crystal  space group  functional  frequency of the highest phonon mode [1/cm]  ⟨ω<sub>ph</sub>⟩ [1/cm]  Θ<sub>D</sub> from the first moment of the phonon DOS [K]  maximum phonon gap width Δω<sub>max</sub> [1/cm]  zero-point energy [meV per atom]  mass-specific isochoric heat capacity at 298 K [J/g·K]
Ta3SiC  Cmcm  r2SCAN  746  285  546  145  52.9  0.177